First-principles data

## non-crystalline Al$_{2}$O$_{3}$ with 7.2 surface OH groups per square nanometer, reaction O-H* + MoF6 → O-MoF5* + HF at a full inhibitor layer of butylphosphonic acid (bound by BuPO3H2 + OH* → PC4H10O3* + H2O; 5.4 per nm²), A = 1.11 nm², P = 10 Pa
transition-state theory on rev-vdW-DF2//r²SCAN+rVV10 results
remark: not checked against measurements; from a constrained structure, not a true saddle; one patch of a glass that a learned potential made; the reference layer relaxed to a lower form; the slab has a lower form; with estimated vibrations
log10 of the surface reaction rate constant relative to the adsorbed state, k in s⁻¹, T = 400 °C: -29.5

## hydroxylated (0001) face of hexagonal wurtzite ZnO with OH in bridging positions at 5.6 groups per nm², reaction Ru(tmm)(CO)3 → Ru(tmm)(CO)2* + CO (Ru(tmm)(CO)3 = tricarbonyl(trimethylenemethane)ruthenium) at a full inhibitor layer of (dimethylamino)trimethylsilane (bound by SiMe3(NMe2) + H* → SiC3H9* + C2H7N; 2.8 per nm²), slab cell with a surface area of 1.44 nm²
HSE06-D3(BJ)//r²SCAN+rVV10 results
remark: not checked against measurements; a structure isn't fully relaxed; from a constrained structure, not a true saddle; the polar slab has an unscreened field
energy of the transition state with respect to the separated reactants: 2.96 eV
E$_{TS}$ − E$_{IS}$, with the adsorbed state as initial state (IS): 3.37 eV
transition-state energy difference between the inhibited and uninhibited surfaces (inhibited − uninhibited, each at its best site): 2.26 eV

## Mo(cht)(CO)$_{3}$-dosed a-Ta$_{2}$O$_{5}$, 4.7 OH/nm², i.e. Mo(cht)(CO)$_{3}$ → Mo(cht)(CO)$_{2}$* + CO, reaction Mo(cht)(CO)2* + H2 → Mo(cht)(CO)(H2)* + CO, slab cell with a surface area of 1.27 nm²
r²SCAN+rVV10 results
remark: not checked against measurements; one patch of a glass that a learned potential made; the slab has a lower form
reaction energy with the products still adsorbed, referenced to the separated reactants: 1.01 eV
E(separated products) − E(separated reactants): 1.49 eV
desorption energy of the gaseous by-product: 0.48 eV

## methylated amorphous SiO2 (a model of SiOCH), with 2.8 Si-CH3 and 1.4 OH per nm², reaction O-[C3H9Si]* + Ni(dmap)2 → O-Ni(dmap)* + [C3H9Si]dmap (Ni(dmap)2 = bis(1-dimethylamino-2-propoxo)nickel) at a full inhibitor layer of (dimethylamino)trimethylsilane (bound by SiMe3(NMe2) + H* → SiC3H9* + C2H7N; 0.7 per nm²), 1.45 nm² cell, gas at 10 Pa
transition-state theory on ωB97M-V//r²SCAN+rVV10 results
remark: not checked against measurements; an unconfirmed saddle; one patch of a glass that a learned potential made; the slab may have a lower form; with estimated vibrations
log10 of the surface reaction rate constant relative to the adsorbed state, k in s⁻¹, T = 250 °C: -5.6

## amorphous HfO$_{2}$ bearing 6.7 fluorine atoms per square nanometer, reaction Ru(EtCp)2 → Ru(EtCp)* + EtCp* (Ru(EtCp)2 = bis(ethylcyclopentadienyl)ruthenium) at a full inhibitor layer of aniline (bound by aniline → aniline*; 3.3 per nm²), A = 1.19 nm², P = 10 Pa
transition-state theory on HSE06-D3(BJ)//r²SCAN+rVV10 results
remark: not checked against measurements; from a constrained structure, not a true saddle; one patch of a glass that a learned potential made; the slab has a lower form; with estimated vibrations
log10 of the surface reaction rate constant relative to the adsorbed state, k in s⁻¹, T = 250 °C: -34.1

## bare Pt(111), reaction Ru(acac)2(CO)2 → C12H13O6Ru* + H* (by C-H scission; Ru(acac)2(CO)2 = bis(acetylacetonato)dicarbonylruthenium), 1.67 nm² cell
optB88-vdW//r²SCAN+rVV10 results
remark: r2SCAN+rVV10 missed its lab check on barriers; the adsorbed molecule has a nearly broken bond
E$_{TS}$ − E$_{IS}$, with the adsorbed state as initial state (IS): 0.98 eV

## non-crystalline MoO$_{3}$ bearing 4.1 surface OH per nm² as a stand-in for the native oxide of Mo metal in comparison with non-crystalline SiO$_{2}$ bearing 4.1 surface OH per nm², initial uptake of bis(cyclopentadienyl)dihydridomolybdenum with no inhibitor, precursor gas at 10 Pa
transition-state theory on r²SCAN+rVV10 (no better than guessing on published processes) results
remark: this method missed its lab check on sticking probabilities; first steps on ideal surfaces, not a film's selectivity; one patch of a glass that a learned potential made; the limits are for a further step that takes 1 s or no time; the slab has a lower form; this approach missed its lab check on selectivity; uptake on SiO2 may be too high; uptake on oxidised Mo is rough
lower limit of log10 of the uptake rate on oxidised Mo over that on SiO$_{2}$ at 250 °C: -7.0
lower limit of log10 of the uptake rate on oxidised Mo over that on SiO$_{2}$ at 350 °C: -6.3

## (2×2)-O/Ru(0001) with 1/4 ML of O at hcp sites, reaction MoCl5 → MoCl4* + Cl* at a full inhibitor layer of aniline (bound by aniline → C6H6N* + ½ H2; 4.0 per nm²), less one molecule per cell,, A = 1.76 nm², P = 10 Pa
transition-state theory on rev-vdW-DF2//r²SCAN+rVV10 results
remark: not checked against measurements; the product can fall back, so it assumes a further step that takes 1 s; with estimated vibrations
log10 of the net rate per site in s⁻¹ at 250 °C, ignoring competing reactions: -6.5
log10 of the net rate per site in s⁻¹ at 400 °C, ignoring competing reactions: -4.9
log10 of the net rate per site in s⁻¹ at 550 °C, ignoring competing reactions: -3.9